Simulation summary

r²SCAN+rVV10 predicts that C9H11N3O2S in P-1 has a calculated E<sub>g</sub>^dir of 2.17 eV.

r2SCAN predicts that AlCoS<sub>7</sub>Sm<sub>3</sub> in P6<sub>3</sub>, No. 173 (remark: 4f levels left out) has a calculated E<sub>g</sub>^dir of 0.73 eV.

r²SCAN+rVV10 predicts that C13H17BO3 in P-1 has a calculated E<sub>g</sub>^dir of 2.96 eV.

HSE06 gives C<sub>3</sub>H<sub>5</sub>AgOS<sub>2</sub> in P2<sub>1</sub>/c, No. 14 a calculated E<sub>g</sub>^dir of 2.79 eV and a calculated band gap with SOC of 2.78 eV.